Simulation summary

Within r2SCAN-D4/SMD//B3LYP-D4 with no outer waters, the aqueous conversion of [Mg(HO2)(OH)(H2O)3] (trigonal bipyramidal, singlet, ligand bound by 1 O, protonated at O) to [Mg(H2O2)(OH)2(H2O)2] (trigonal bipyramidal, singlet, ligand bound by 1 OH, protonated at O and coordinated O) (balanced by liquid water; ligand, in any protonation state: peroxide) (remark: not checked against measurements) is found to have a standard Gibbs free energy change at 25 °C of -1.1 kJ mol⁻¹.
Sc6Pb5 (No. 72) (r2SCAN structure, axes c < a < b) was studied in HSE06, where its specific Sharvin conductance, (001) plane equals 0.161 ×10¹⁵ S/m², its specific Sharvin conductance, (100) plane equals 0.164 ×10¹⁵ S/m², its specific Sharvin conductance, (010) plane equals 0.159 ×10¹⁵ S/m², its specific Sharvin conductance, (110) plane equals 0.169 ×10¹⁵ S/m², its specific Sharvin conductance, (101) plane equals 0.168 ×10¹⁵ S/m² and its specific Sharvin conductance, (011) plane equals 0.168 ×10¹⁵ S/m².